{"formula": "PbSe", "case": "freestanding sheet", "xc": "DFT (LDA)", "E_vac − E_VBM [eV]": 4.5}